First-principles data

Within r2SCAN+rVV10, C26H20MnN10O4S2 in P-1 is found to have a net spin moment of 0.08 μ_B/atom.
Within r2SCAN+U, Mn2LiSbO6 in R3 is found to have a heat of formation of -1.94 eV atom⁻¹.